Simulation summary

r²SCAN on HSE06 geometries gives the N-Zr pair (N_O–Zr_Al) in alpha-aluminium oxide (#167) (charge +1, spin 1/2, about C1 symmetry, nucleus: Al with 5 O at 1.86 to 2.00 Å and 1 N at 1.91 Å, 1.91 Å from the atom with the most spin) (remark: the isotropic part lacks core polarization) a ²⁷Al isotropic hyperfine coupling constant of -22.2 MHz and a ²⁷Al dipolar hyperfine coupling b (A∥ = a_iso + 2b) of 0.95 MHz.

DD-PBE0 on HSE06 geometries predicts that the Ge-Hf pair (Ge_Al–Hf_Al) in w-aluminium nitride (charge -1, spin 1/2, about Cs symmetry, nucleus: Al with 4 N at 1.86 to 1.90 Å, 3.33 Å from the atom with the most spin, mean of 2 alike) (remark: the isotropic part lacks core polarization) has a ²⁷Al isotropic hyperfine coupling constant of 25.5 MHz and a ²⁷Al dipolar hyperfine coupling b (A∥ = a_iso + 2b) of 1.49 MHz.